scandium iridium oxide (Sc$_{3}$IrO) [Cmcm], (130) face, Ir termination above Sc; r²SCAN; Ir surface-atom displacement along the outward normal, referenced to the slab center: -0.29 angstrom
thorium nitride fluoride [R$\bar{3}$m], Th interstitial, under the most favorable growth conditions for the defect; r²SCAN with HSE06 band edges (remark: further charges may be stable); formation energy with the Fermi level at midgap: 4.92 eV
Ag$_{2}$Cr$_{2}$GeS$_{6}$ [C2/m], (010) face, GeS$_{2}$ termination above AgCr, from the bulk band edges; r²SCAN; electron affinity: 5.14 eV
lithium ruthenium fluoride (LiRuF$_{6}$) [R$\bar{3}$], (0001) face, a half layer of Li termination above 3 F; r²SCAN; Li surface-atom displacement along the outward normal, referenced to the slab center: -2.21 angstrom
Ta2O3(TeO3)2 [P21/c], Te vacancy, site 4e at 0.13 0.64 0.82; r²SCAN with HSE06 band edges; N$_{unpaired}$ (q = +2): 0.00; N$_{unpaired}$ (q = +1): 1; N$_{unpaired}$ (q = 0): 2; N$_{unpaired}$ (q = -4): 0.00
cubic antiperovskite Sr$_{3}$BiN, antisite N on the Bi sublattice, under the most favorable growth conditions for the defect; r²SCAN+rVV10 with HSE06 band edges; formation energy with the Fermi level at midgap: 2.31 eV
RhSbAs [P2$_{1}$/c], substitutional S on the As site, under the most favorable growth conditions for the defect; r²SCAN with HSE06 band edges (remark: further charges may be stable); charge-state +1 formation energy (E$_{F}$ at the VB maximum): 0.03 eV; charge-state 0 formation energy (E$_{F}$ at the VB maximum): 0.61 eV
cadmium sulfide [P6$_{3}$mc], vacant S site, Wyck. 2a, frac. coords. 0 0 0.19; DD-RSH-CAM; charge-state transition level (2+/0) referenced to the VBM: 1.70 eV; charge-state transition level (2+/0) under the CBM: 1.07 eV
disilicon dinitride oxide [Cmc2$_{1}$], antisite O on the N sublattice adjacent to antisite O on the N sublattice; HSE06 (remark: the host may rearrange around O_N–O_N(0); the host may rearrange around O_N–O_N(-1)); charge-state transition level (0/-) referenced to the VBM: 5.18 eV; charge-state transition level (0/-) under the CBM: 1.43 eV
calcium iridium phosphide (CaIr$_{2}$P$_{2}$) [P3$_{2}$21], (0001) face, P termination above CaIr, from the bulk band edges; HSE06; electron affinity: 3.47 eV
LaYMn4Ge4 [P4/mmm], (100)-oriented surface, outermost layer YMn2Ge2, subsurface LaMn2Ge2 and, on the other side, outermost layer LaMn2Ge2, subsurface YMn2Ge2; r²SCAN; averaged surface energy E$_{surf}$: 1.55 J/m²; average isotropic surface stress (positive = tensile): 0.6 N/m
palladium thiophosphate [P$\bar{3}$m1], self-trapped hole polaron; r²SCAN+rVV10 (remark: no self-trapped carrier was found); trapping energy: 0.00 eV
silver hexafluorotitanate [P4$_{2}$/mnm], self-trapped hole polaron; r²SCAN; trapping energy: 1.09 eV; E$_{t}$ − E$_{v}$: 2.31 eV; lattice distortion energy: 1.22 eV
C12H8AgN2O4 [P21/c], (010) surface, ending in H (out of CH) over N, half a plane of C, O (out of CO), H, half a plane of C, C (out of CO), half a plane of C, C, C (out of CH) and H, from the bulk band edges; r²SCAN+rVV10; E$_{vac}$ − E$_{VBM}$: 6.64 eV
BaSrO2 [R-3m], Tm on Sr's site, in the growth that favours it most; r²SCAN with HSE06 band edges; charge-state +1 formation energy (E$_{F}$ at the VB maximum): -3.34 eV; charge-state 0 formation energy (E$_{F}$ at the VB maximum): 0.66 eV
alpha-zinc silicate; r²SCAN; formation energy: -2.26 eV/atom; vs observed: formation enthalpy = -391.9 kcal/mol (willemite, 298 K)
CuP10 [P-1], Cu and P on each other's sites, charge: 0; r²SCAN+rVV10; E$_{f}$ (close antisite pair): 2.55 eV
Ca3In2As4 [Pnnm], neutral Ca vacancy, site 4g at 0.28 0.2 0, Ca-rich; r²SCAN+rVV10; defect formation energy: 4.06 eV
yttrium nickel germanide (YNiGe$_{3}$) [Cmmm], (010) face, 2 Ge termination above Ni; r²SCAN; mean of the two principal surface stresses (tension positive): 2.1 N/m
δ-germanium disulfide, substitutional As on the Ge site; r²SCAN+rVV10 with HSE06 band edges; emission linewidth at 300 K for hole capture by the 0 charge state: 0.45 eV
CrGe [P213], (111) surface, ending in Cr over 2 Ge; r²SCAN; work function φ: 4.13 eV
Ca-Hg compound CaHg$_{2}$ [P6/mmm], (10$\bar{1}$0) face, Hg termination above Ca; r²SCAN; mean of the two principal surface stresses (tension positive): 0.5 N/m
periclase (magnesium oxide), interstitial Pt, under the most favorable growth conditions for the defect; r²SCAN with HSE06 band edges (remark: further charges may be stable); charge-state +4 formation energy (E$_{F}$ at the VB maximum): 4.01 eV; charge-state +3 formation energy (E$_{F}$ at the VB maximum): 4.77 eV; charge-state +2 formation energy (E$_{F}$ at the VB maximum): 5.31 eV; charge-state +1 formation energy (E$_{F}$ at the VB maximum): 7.76 eV; charge-state 0 formation energy (E$_{F}$ at the VB maximum): 10.54 eV
ordered Hf$_{0.5}$Zr$_{0.5}$O$_{2}$ [Pc], substitutional Ga on the Hf site adjacent to substitutional Ta on the Hf site, compositionally ordered alloy; PBE0; complex binding energy for Ga$_{\mathrm{Hf}}^{0}$ + Ta$_{\mathrm{Hf}}^{+}$ → (Ga$_{\mathrm{Hf}}$–Ta$_{\mathrm{Hf}}$)$^{+}$ (positive = bound): 0.21 eV; complex binding energy for Ga$_{\mathrm{Hf}}^{-}$ + Ta$_{\mathrm{Hf}}^{+}$ → (Ga$_{\mathrm{Hf}}$–Ta$_{\mathrm{Hf}}$)$^{0}$ (positive = bound): 0.35 eV; complex binding energy for Ga$_{\mathrm{Hf}}^{-}$ + Ta$_{\mathrm{Hf}}^{0}$ → (Ga$_{\mathrm{Hf}}$–Ta$_{\mathrm{Hf}}$)$^{-}$ (positive = bound): 0.07 eV; complex binding energy for Ga$_{\mathrm{Hf}}^{-}$ + Ta$_{\mathrm{Hf}}^{-}$ → (Ga$_{\mathrm{Hf}}$–Ta$_{\mathrm{Hf}}$)$^{2-}$ (positive = bound): 0.04 eV